{"formula": "NbTaTi2", "sg": "P4/mmm, no. 123", "xc": "r2SCAN", "hyperbolic spectral bandwidth Δ(ħω) [eV]": 0.00, "mean imaginary part of the interband dielectric function from 800 to 2500 nm": 47}
{"formula": "RhK2Br2Cl4", "sg": "I4/mmm, no. 139", "xc": "r²SCAN+rVV10", "hyperbolic spectral bandwidth Δ(ħω) [eV]": 0.00, "mean imaginary part of the interband dielectric function from 800 to 2500 nm": 0.45}
{"formula": "V2Rh9Pt", "sg": "P4/mmm", "xc": "r2SCAN", "hyperbolic spectral bandwidth Δ(ħω) [eV]": 0.00, "mean imaginary part of the interband dielectric function from 800 to 2500 nm": 101}
{"formula": "AlIr3Sc2", "sg": "P63/mmc, no. 194", "xc": "r2SCAN", "hyperbolic spectral bandwidth Δ(ħω) [eV]": 0.00, "mean imaginary part of the interband dielectric function from 800 to 2500 nm": 48}
{"formula": "MoV2Nb", "sg": "Pmma, no. 51", "xc": "r2SCAN", "hyperbolic spectral bandwidth Δ(ħω) [eV]": 0.00, "mean imaginary part of the interband dielectric function from 800 to 2500 nm": 54}
{"formula": "Rh5NiY6", "sg": "Cmmm, no. 65", "xc": "r2SCAN", "hyperbolic spectral bandwidth Δ(ħω) [eV]": 0.00, "mean imaginary part of the interband dielectric function from 800 to 2500 nm": 33}
{"formula": "SnSbTe2", "sg": "P4/mmm, no. 123", "xc": "r²SCAN+rVV10", "hyperbolic spectral bandwidth Δ(ħω) [eV]": 0.00, "mean imaginary part of the interband dielectric function from 800 to 2500 nm": 54}
{"formula": "Sr2Ir3PdSn4", "sg": "P-4m2", "xc": "r2SCAN", "hyperbolic spectral bandwidth Δ(ħω) [eV]": 0.00, "mean imaginary part of the interband dielectric function from 800 to 2500 nm": 41}
{"formula": "PbPdCa", "sg": "Pnma, no. 62", "xc": "r2SCAN", "hyperbolic spectral bandwidth Δ(ħω) [eV]": 0.00, "mean imaginary part of the interband dielectric function from 800 to 2500 nm": 33}
{"formula": "LaAuAl3", "sg": "I4mm", "xc": "r2SCAN", "hyperbolic spectral bandwidth Δ(ħω) [eV]": 0.00, "mean imaginary part of the interband dielectric function from 800 to 2500 nm": 35}
{"formula": "RhMg11La", "sg": "C2/m, no. 12", "xc": "r2SCAN", "hyperbolic spectral bandwidth Δ(ħω) [eV]": 0.00, "mean imaginary part of the interband dielectric function from 800 to 2500 nm": 49}
{"formula": "Cu2PdMg6", "sg": "Immm, no. 71", "xc": "r2SCAN", "hyperbolic spectral bandwidth Δ(ħω) [eV]": 0.00, "mean imaginary part of the interband dielectric function from 800 to 2500 nm": 59}
{"formula": "GaLa12Si5", "sg": "Immm, no. 71", "xc": "r2SCAN", "hyperbolic spectral bandwidth Δ(ħω) [eV]": 0.00, "mean imaginary part of the interband dielectric function from 800 to 2500 nm": 40}
{"formula": "Au2La4N", "sg": "Cmce, no. 64", "xc": "r2SCAN", "hyperbolic spectral bandwidth Δ(ħω) [eV]": 0.00, "mean imaginary part of the interband dielectric function from 800 to 2500 nm": 29}
{"formula": "CuHoSi", "sg": "P63/mmc, no. 194", "xc": "r2SCAN", "hyperbolic spectral bandwidth Δ(ħω) [eV]": 0.18, "mean imaginary part of the interband dielectric function from 800 to 2500 nm": 31}
{"formula": "Zn3PdMg", "sg": "P21/m, no. 11", "xc": "r2SCAN", "hyperbolic spectral bandwidth Δ(ħω) [eV]": 0.00, "mean imaginary part of the interband dielectric function from 800 to 2500 nm": 65}
{"formula": "Cu2Au2Zn7", "sg": "C2/m", "xc": "r2SCAN", "hyperbolic spectral bandwidth Δ(ħω) [eV]": 0.00, "mean imaginary part of the interband dielectric function from 800 to 2500 nm": 37}
{"formula": "Pd9La2Sr", "sg": "R-3m, no. 166", "xc": "r2SCAN", "hyperbolic spectral bandwidth Δ(ħω) [eV]": 0.00, "mean imaginary part of the interband dielectric function from 800 to 2500 nm": 34}
{"formula": "RuPd4Al5", "sg": "P4/mmm", "xc": "r2SCAN", "hyperbolic spectral bandwidth Δ(ħω) [eV]": 0.00, "mean imaginary part of the interband dielectric function from 800 to 2500 nm": 27}
{"formula": "Sn2GaCa2", "sg": "P4/mbm, no. 127", "xc": "r2SCAN", "hyperbolic spectral bandwidth Δ(ħω) [eV]": 0.16, "mean imaginary part of the interband dielectric function from 800 to 2500 nm": 35}
{"formula": "NbZr4N4", "sg": "I4/m, no. 87", "xc": "r2SCAN", "hyperbolic spectral bandwidth Δ(ħω) [eV]": 0.00, "mean imaginary part of the interband dielectric function from 800 to 2500 nm": 44}
{"formula": "SnPdSr", "sg": "Pnma, no. 62", "xc": "r2SCAN", "hyperbolic spectral bandwidth Δ(ħω) [eV]": 0.00, "mean imaginary part of the interband dielectric function from 800 to 2500 nm": 33}
{"formula": "LaPt4ZnAl2", "sg": "R-3m", "xc": "r2SCAN", "hyperbolic spectral bandwidth Δ(ħω) [eV]": 0.00, "mean imaginary part of the interband dielectric function from 800 to 2500 nm": 39}
{"formula": "GaZn3Ir2Ca2", "sg": "Cm, no. 8", "xc": "r2SCAN", "hyperbolic spectral bandwidth Δ(ħω) [eV]": 0.00, "mean imaginary part of the interband dielectric function from 800 to 2500 nm": 38}